First-principles data

DFT-PBE gives GaInAlN3 (space group P3m1) a V/N of 10 Å^3/atom.